Simulation summary

## TiSi2 (Cmcm, orthorhombic), B(i) diffusion, kick-out path with B replacing lattice Si, fastest axis [001]
r2SCAN + harmonic transition-state theory results
remark: not checked against measurements; one hop wasn't confirmed by a DFT saddle, so a barrier may be higher; most of the impurity would be trapped at vacancies, so a measured diffusivity would be lower; reaching this path from the most stable site may cost more
log₁₀ D (D in m²/s) at 100 °C: -24.6
log₁₀ D (D in m²/s) at 400 °C: -16.4
log₁₀ D (D in m²/s) at 800 °C: -12.5
Arrhenius activation energy Ea of diffusion at 400 °C: 1.38 eV
log10 D0 (D0 in m²/s, T = 400 °C): -6.0